- wurtzite boron nitride, phosphorus incorporated on the nitrogen sublattice, 1 in every 18 substituted: MACE-MPA-0 (machine-learned potential) substitutional energy 8.14 eV
- dizirconium silicide (Zr2Si) (I4/mcm, #140), hafnium incorporated on the zirconium sublattice, 1 in every 16 substituted: GGA-PBEsol substitutional energy 0.08 eV
- Li2CdPb (Fm-3m, #225), indium incorporated on the cadmium sublattice, 1 in every 8 substituted: GGA-PBE substitutional energy -0.07 eV
- InAlSb2 (P-4m2, #115), tin incorporated on the antimony sublattice, 1 in every 16 substituted: GGA-PBEsol substitutional energy 0.76 eV
- Au5Sb (R32, #155), tin incorporated on the antimony sublattice, 1 in every 4 substituted: PET-MAD-S 1.6 (machine-learned potential) substitutional energy -0.51 eV
- Zr2HCl (P-4m2, #115), titanium incorporated on the zirconium sublattice, 1 in every 16 substituted: GGA-PBE substitutional energy 0.35 eV
- zirconium sulfocarbide MAX phase, selenium incorporated on the sulfur sublattice, 1 in every 8 substituted: GGA-PBEsol substitutional energy 0.81 eV
- D023 HfAl3 (I4/mmm), Sc substituting for Hf, 1 in 10: GGA-PBE (remark: doubtful: it includes the strain energy of another functional's geometry) substitutional energy -0.18 eV
- C15 ZrZn2 (Fd-3m, #227), tantalum incorporated on the zirconium sublattice, 1 in every 8 substituted: LAK (remark: doubtful: it includes the strain energy of another functional's geometry) substitutional energy 0.79 eV
- zinc-blende SiGe (F-43m, #216), phosphorus incorporated on the silicon sublattice, 1 in every 16 substituted: MACE-MPA-0 (machine-learned potential) substitutional energy -0.09 eV
- WMoSe2Te2 (P3m1, #156), iodine incorporated on the selenium sublattice (next to 3 W), 1 in every 8 substituted: PBE+D3(BJ) substitutional energy 1.37 eV
- InAl3N4 (P3m1), Si substituting for Al (site 1 of 3), 1 in 12: r²SCAN substitutional energy 1.87 eV